DFT (r2SCAN) predicts that interstitial B at the coincidence interface of RhAl(110) with O-terminated α-quartz SiO2(0001) (most stable site, one solute atom per 1.25 nm², matched at 10:6 surface cells, rotated by 0°, SiO2 strained by 0.9% and -1.1%) (remark: an idealized interface, with no sites tried inside the SiO2; the partner has distorted; a lower structure may exist) has a solute-to-nearest-O distance for the B solute of 1.30 Å, a net Bader charge of the B solute of 1.17 e, a Hirshfeld magnetic moment of the B solute of 0.00 Bohr magnetons and an atomic volume of the B solute (Voronoi) of 12.2 Å³.

DFT (r2SCAN) predicts that B at the Ir/SiO2 coincidence phase boundary, (111) plane of Ir against the O-terminated (0001) plane of α-quartz SiO2 (most stable site, one solute atom per 0.83 nm², matched at 13:4 surface cells, rotated by 13.9°, SiO2 strained by -0.4% and -0.4%) (remark: an idealized interface, with no sites tried inside the SiO2; the partner has distorted; a lower, rearranged form isn't counted) has a solute-to-nearest-O distance for the B solute of 1.36 Å, a net Bader charge of the B solute of 1.84 e and an atomic volume of the B solute (Voronoi) of 9.6 Å³.

DFT (r2SCAN) gives B at the Rh/SiO2 coincidence phase boundary, (111) plane of Rh against the O-terminated (0001) plane of α-quartz SiO2 (most stable site, one solute atom per 0.81 nm², matched at 13:4 surface cells, rotated by 13.9°, SiO2 strained by -1.5% and -1.5%) (remark: an idealized interface, with no sites tried inside the SiO2) a solute-to-nearest-O distance for the B solute of 1.35 Å, a net Bader charge of the B solute of 1.86 e and an atomic volume of the B solute (Voronoi) of 9.8 Å³.

DFT (r2SCAN) predicts that B interstitial at the coincidence-site-lattice interface between NiAl(110) and O-terminated α-SiO2(0001) (quartz) (most stable site, one solute atom per 1.74 nm², matched at 15:8 surface cells, rotated by 30°, SiO2 strained by 2.9% and 0.8%) (remark: an idealized interface, with no sites tried inside the SiO2; the partner has distorted) has a solute-to-nearest-O distance for the B solute of 1.33 Å, a net Bader charge of the B solute of 0.68 e and an atomic volume of the B solute (Voronoi) of 10.8 Å³.